DFT results

Compound  Case  Method  Remark  Result
abstraction reaction SiH(CH3)3 + OH → SiH(CH2)(CH3)2 + H2O in the gas phase  -  transition-state theory with Eckart tunneling on r2SCAN-D4//ωB97X-D3(BJ)  -  log₁₀[k_∞(100 °C)/(cm³ molec⁻¹ s⁻¹)] -9.5; log₁₀[k_∞(200 °C)/(cm³ molec⁻¹ s⁻¹)] -10.0; log₁₀[k_∞(300 °C)/(cm³ molec⁻¹ s⁻¹)] -10.3; log₁₀[k_∞(400 °C)/(cm³ molec⁻¹ s⁻¹)] -10.6
amorphous Si3N4 surface with 4.3 NH2 nm⁻² and 4.3 NH nm⁻²  dimethylbis(methylcyclopentadienyl)hafnium adsorbed on a full inhibitor layer of acetic acid (bound by AcOH + NH2* → C2H3O2* + NH3; 4.3 per nm²), 1.16 nm² supercell  rev-vdW-DF2//r2SCAN+rVV10  not checked against measurements; one patch of a glass that a learned potential made; the slab has a lower form  molecular ΔE_ads (negative for binding) -0.83 eV
gaseous CrBr3  name: chromium tribromide  r2SCAN-D4//ωB97X-D3(BJ)  not checked against measurements; a ground state's spin is unsure  adiabatic ionization energy 9.27 eV
freestanding (112)-oriented tetragonal ZrO2 (P42/nmc) thin film with a thickness of 8 cation layers  indexed with a = 3.6 Å, b = 3.6 Å, c = 5.2 Å, 1 × (O → NH) per 37 Å² on each surface  r2SCAN+rVV10  not checked against measurements; it may have no barrier to the lower form; only metastable  ⟨d_bond⟩ in cation layer 1 from the surface (both faces averaged) 2.133 angstrom; ⟨d_bond⟩ in cation layer 2 from the surface (both faces averaged) 2.124 angstrom; ⟨d_bond⟩ in cation layer 3 from the surface (both faces averaged) 2.173 angstrom; ⟨d_bond⟩ in cation layer 4 from the surface (both faces averaged) 2.154 angstrom
Al-doped wurtzite ZnO with Al on 8.33% of cation sites and charge-compensating vacancies on 4.17% of cation sites  relaxed lattice parameters and positions (zero stress), one Zn42Al4O48 SQS, no configurational averaging  GGA-PBEsol  the same calculation in r2SCAN+rVV10 missed its lab check  electronic dielectric constant in the basal plane 4.68; ε_∞,∥ 4.77
a-InGaZnO4 (cooling rate 270 K/ps)  O atom (neighbours Ga at 1.99 Å (which has 5 O), In at 2.07 Å (5 O), In at 2.07 Å (4 O); 3.12 Å from the defect) at an O vacancy holding one H (charge +1; as H on metal; the missing O was bonded to 2 In, 1 Ga and 1 Zn; nearest metals In at 2.0 Å, Zn at 2.2 Å, In at 2.8 Å, Ga at 3.3 Å and Ga at 3.5 Å)  LAK ΔSCF on r2SCAN geometries  not checked against measurements; a learned potential made the glass; includes a lasting rearrangement of the glass; without the cell's charged background, about 0.2 eV higher per unit of positive charge  O 1s binding energy relative to the average for oxygen in the defect-free film -0.08 eV
amorphous In-Ga oxide (In:Ga = 1:1)  Ga atom (bonded to 4 O; 2.86 Å from the defect) at an O vacancy holding one H (charge -1; as H on metal; the missing O was bonded to 2 In and 1 Ga; nearest metals Ga at 1.7 Å, In at 2.3 Å, In at 2.4 Å, Ga at 3.1 Å and In at 3.2 Å)  r²SCAN  not checked against measurements; a learned potential made the glass; metals trap two of the electrons, and in HSE06 such forms are almost never as stable as charge +1; without the cell's charged background, about 0.2 eV higher per unit of positive charge; with the core hole its sign may differ  Ga 1s binding energy shift without final-state effects, relative to the Ga average in the defect-free film -0.02 eV; initial-state contribution to the Ga 1s binding energy shift, referenced to the same atom with no defect present 0.09 eV
Cl-terminated (-111) surface of monoclinic HfO2 with 9.2 Cl atoms per nm²  reaction Hf(dmae)* + Cl* + Hdmae(g) → Hf(dmae)2* + HCl(g) (dmae = 2-dimethylaminoethoxide) at a top Hf atom (originally bonded to 4 O and 3 Cl), 1.31 nm² surface cell  r2SCAN+rVV10  not checked against measurements; includes the strain of a crowded layer; may include a rearrangement of the surface  reaction energy of the ligand's uptake -0.31 eV
CH3NHCH2/δ-Ni2Si(100) (Ni-terminated, axes b < a < c)  -  RPBE//rev-vdW-DF2  the same calculation in rev-vdW-DF2 missed its lab check  formation energy relative to CH4(g), NH3(g) and H2(g) 2.27 eV
alpha-aluminium oxide  carbon on the aluminum site paired with interstitial oxygen, charge +2, spin 1/2, about C1 symmetry, nucleus: C with 4 O at 1.37 to 1.41 Å, part of the defect, 2.83 Å from the atom with the most spin  PBEsol on HSE06 geometries  -  carbon-13 contact hyperfine coupling -3.70 MHz; anisotropic ¹³C HFC A_aniso (A∥ = A_iso + 2A_aniso) 1.17 MHz; N↑ − N↓ in the atom's Voronoi cell 0.002 electrons
amorphous WO3 with 4.1 OH per nm² (a model of tungsten's native oxide)  reaction OH* + EtOH → OEt* + H2O (EtOH = ethanol), 1.46 nm² cell  r2SCAN+rVV10  not checked against measurements; one patch of a glass that a learned potential made  overall reaction energy, separated reactants to separated products -0.17 eV
capture of a free electron by vapor-phase AlF3(CO) with dissociation to AlF3⁻ + CO  -  ωB97M-V//ωB97X-D3(BJ)  not checked against measurements  thermochemical threshold E_th(0 K) -0.26 eV